Computed values

Within DFT-PBEsol, Se at the Te position (6-fold site) in a sheet of As4S3Te3 (site fraction 1/6) is found to have a ΔE_sub of -0.45 eV.
Ni at the Co position (site 2 of 4) in Co8W2NbTa (space group No. 156) (site fraction 1/24) was studied in DFT-r2SCAN (remark: doubtful: the cells may be in different spin or electronic states, so their differences needn't come from the stated change), where its ΔE_sub equals -0.14 eV.
Within DFT-HSE06, Bi substituting for Sb in Sr3BSbO3 (space group P63/mmc) (1 in 6) (remark: doubtful: it includes the strain energy of another functional's geometry) is found to have a ΔE_sub of 0.36 eV.
Within DFT-HSE06, Mn at the W position in scheelite-type WBaO4 (space group No. 88) (site fraction 1/4) (remark: doubtful: it includes the strain energy of another functional's geometry) is found to have a ΔE_sub of 5.81 eV.
Mo substituting for Sr (12-fold site) in Ruddlesden–Popper Sr3Ti2O7 (space group I4/mmm) (1 in 12) was studied in DFT-PBEsol, where its ΔE_sub equals 7.73 eV.
Within DFT-PBEsol, Te at the Se position in In2MgSe4 (space group No. 82) (site fraction 1/20) is found to have a ΔE_sub of 0.55 eV.
W substituting for Mo in Mo2CrMn3 (space group R-3m) (1 in 8) was studied in DFT-PBEsol (remark: doubtful: the cells may be in different spin or electronic states, so their differences needn't come from the stated change), where its ΔE_sub equals -0.08 eV.
Within DFT-HSE06, I at the Cl position (2-fold site) in tetragonal perovskite SrCsCl3 (site fraction 1/18) is found to have a ΔE_sub of 1.05 eV.